{"formula": "potassium hexachloromolybdate(IV)", "sg": "Fm-3m, cubic", "xc": "DFT-PBEsol", "density of states within about 0.2 eV of the Fermi energy [states/eV per atom]": 0.550, "spin polarisation of the electronic states near the Fermi level [%]": 100, "largest atomic spin magnetic moment [μ_B]": 1.610}
{"formula": "Nb2S5", "sg": "I4/mmm, tetragonal", "xc": "DFT-PBE", "density of states within about 0.2 eV of the Fermi energy [states/eV per atom]": 0.439}
{"formula": "NbV", "sg": "Cmmm", "case": "-2.4% biaxial strain in the (010) plane", "xc": "DFT-PBEsol", "density of states within about 0.2 eV of the Fermi energy [states/eV per atom]": 1.399, "Fermi-surface average of v_F [10⁵ m/s]": 4.450, "direction-averaged in-plane stress σ_ip (positive for tension) [GPa]": -5.904}
{"formula": "Zr2CN", "sg": "C2/m, monoclinic", "case": "(001) in-plane biaxial strain of +2.4%", "xc": "DFT (r2SCAN)", "density of states within about 0.2 eV of the Fermi energy [states/eV per atom]": 0.255, "ΔE vs. the undeformed cell [meV/atom]": 23.11, "direction-averaged in-plane stress σ_ip (positive for tension) [GPa]": 11.84}
{"formula": "ordered Zr0.25Ti0.75N", "sg": "R-3m, rhombohedral", "case": "(0001) in-plane biaxial strain of +3%, no out-of-plane cell relaxation", "xc": "DFT (LDA)", "density of states within about 0.2 eV of the Fermi energy [states/eV per atom]": 0.443}
{"formula": "hcp Al", "sg": "P63/mmc", "xc": "DFT-PBE", "density of states within about 0.2 eV of the Fermi energy [states/eV per atom]": 0.413, "Fermi-surface average of v_F [10⁵ m/s]": 15.15, "VRH shear modulus G [GPa]": 20.20, "aggregate Young's modulus Y (VRH) [GPa]": 55.61, "elastic tensor component C11 [GPa]": 113.8, "elastic tensor component C12 [GPa]": 59.08, "measured": "Al (Fm-3m): shear modulus 25 GPa (approximate), Young's modulus 70 GPa (bulk)"}
{"formula": "TaZn2", "sg": "Fd-3m", "case": "on the lattice of MgZn2", "xc": "DFT-PBEsol", "density of states within about 0.2 eV of the Fermi energy [states/eV per atom]": 0.464}
{"formula": "Sr2TiTaO6", "sg": "P4/mmm, tetragonal", "xc": "optB88-vdW", "density of states within about 0.2 eV of the Fermi energy [states/eV per atom]": 0.202}
{"formula": "Ni2AsBr", "sg": "P-6m2, hexagonal", "case": "under 5 GPa", "xc": "DFT-PBEsol", "density of states within about 0.2 eV of the Fermi energy [states/eV per atom]": 0.593, "Fermi-surface average of v_F [10⁵ m/s]": 3.771}
{"formula": "Hf3Nb3C4", "sg": "P3m1, trigonal", "case": "under 16 GPa", "xc": "DFT (LDA)", "density of states within about 0.2 eV of the Fermi energy [states/eV per atom]": 0.533}
{"formula": "PtPdSi", "sg": "P63/mmc, hexagonal", "xc": "DFT-PBEsol", "density of states within about 0.2 eV of the Fermi energy [states/eV per atom]": 0.483}
{"formula": "rock-salt niobium carbide", "case": "under 4.5 GPa", "xc": "optB88-vdW", "density of states within about 0.2 eV of the Fermi energy [states/eV per atom]": 0.375, "Fermi-surface average of v_F [10⁵ m/s]": 7.892}
{"formula": "CSi2", "sg": "C2/m, monoclinic", "xc": "MS2", "density of states within about 0.2 eV of the Fermi energy [states/eV per atom]": 0.176}
{"formula": "In2AlN2Sb", "sg": "P3m1", "xc": "DFT-PBEsol", "density of states within about 0.2 eV of the Fermi energy [states/eV per atom]": 0.249}
{"formula": "Mo5As4", "sg": "I4/m", "case": "+3.38% shear strain between [100] and [001]", "xc": "DFT-PBE", "density of states within about 0.2 eV of the Fermi energy [states/eV per atom]": 0.464}
{"formula": "anti-NiAs-type niobium nitride", "xc": "r2SCAN+SOC", "density of states within about 0.2 eV of the Fermi energy [states/eV per atom]": 0.177, "Fermi-surface average of v_F [10⁵ m/s]": 4.532}
{"formula": "Pb3SiGe4", "sg": "P-43m, cubic", "xc": "DFT (LDA)", "density of states within about 0.2 eV of the Fermi energy [states/eV per atom]": 0.120}
{"formula": "Be4ReGa", "sg": "F-43m", "case": "+3% uniaxial strain along [111], other dimensions held", "xc": "DFT-PBE", "density of states within about 0.2 eV of the Fermi energy [states/eV per atom]": 0.527}
{"formula": "Ti3Al5", "sg": "Pmmm, orthorhombic", "case": "under uniaxial strain of -2% in the [100] direction", "xc": "DFT (r2SCAN)", "density of states within about 0.2 eV of the Fermi energy [states/eV per atom]": 0.511}
{"formula": "Hf3TaS3Se5", "case": "ultrathin sheet", "xc": "revPBE", "density of states within about 0.2 eV of the Fermi energy [states/eV per atom]": 0.280}
{"formula": "AgLiO", "sg": "P4/mmm, tetragonal", "case": "under 2.5 GPa", "xc": "DFT (r2SCAN)", "remark": "doubtful", "density of states within about 0.2 eV of the Fermi energy [states/eV per atom]": 0.071}
{"formula": "WZrS3Se", "sg": "P3m1, trigonal", "case": "(0001) in-plane biaxial strain of +2.4%", "xc": "DFT (LDA)", "remark": "doubtful", "density of states within about 0.2 eV of the Fermi energy [states/eV per atom]": 0.221}
{"formula": "Mn2Fe3Ni5", "sg": "P2/m", "case": "+3% biaxial strain in the (001) plane, other dimensions held", "xc": "DFT-PBE", "density of states within about 0.2 eV of the Fermi energy [states/eV per atom]": 0.726, "spin polarisation of the electronic states near the Fermi level [%]": -45.61, "largest atomic spin magnetic moment [μ_B]": 3.438, "ΔE vs. the undeformed cell [meV/atom]": 22.76, "direction-averaged in-plane stress σ_ip (positive for tension) [GPa]": 9.525}
{"formula": "TiNbS3Se", "sg": "P3m1, trigonal", "xc": "DFT (LDA)", "density of states within about 0.2 eV of the Fermi energy [states/eV per atom]": 0.456}